Calculated properties

According to LDA, LiLaI4 [Pmc21] has an effective mass of electrons of 1.66 m0.
According to PBE+U, monoclinic AgMnHf2F11 [C2/m] has a cell length a of 9.427 angstrom, a lattice parameter b of 7.032 angstrom, a c-axis lattice parameter of 7.822 angstrom and a ∠(a, c) of the conventional cell of 115.8 degrees.
At the BLYP+D3(BJ) level, rhombohedral CuAg7O4 [R-3m] ((10-10) plane strained biaxially by +2%) shows an E_strain of -0.355 meV atom⁻¹ and a direction-averaged in-plane stress σ_ip (positive for tension) of -0.164 GPa.
According to MACE-MPA-0+D3(BJ) (machine-learned potential), CuAlTi2O6 [R3] (-2% uniaxial strain along [1-100]) has an E_strain of 2.907 meV atom⁻¹ and a uniaxial stress σ (positive in tension) of -4.648 GPa.
When HNiO2 (β) is measured, the density is 4.62 g/cm³ (powder, X-ray diffraction). According to r²SCAN, orthorhombic HNiO2 [Cmcm] has a ρ_calc of 4.968 g/cm3, a mean NN distance of 1.549 angstrom, a cell length a of 2.798 angstrom, a lattice parameter b of 10.87 angstrom, a c-axis lattice parameter of 4.030 angstrom and a ⟨d⟩ from the Ni site to its 6 NNs of 1.938 angstrom.
According to GGA-PBEsol, trigonal CdHg5Te6 [P31m] (+2.25% shear, axes [1-100] and [0001]) has an E_strain of 0.591 meV atom⁻¹ and a shear stress of 0.245 GPa.
At the r²SCAN level, monoclinic GeSi3C3Sn [Cm] ((001) plane strained biaxially by +1.5%) shows a cell length a of 12.92 angstrom, a lattice parameter b of 3.406 angstrom, a c-axis lattice parameter of 5.912 angstrom, a ρ_calc of 4.507 g/cm3, a mean NN distance of 1.986 angstrom and a minimum first-shell distance around Si of 1.887 angstrom.
At the rev-vdW-DF2 level, hexagonal WSnS2Te2 [P-6m2] shows a volume per atom of 23.8 A^3/atom.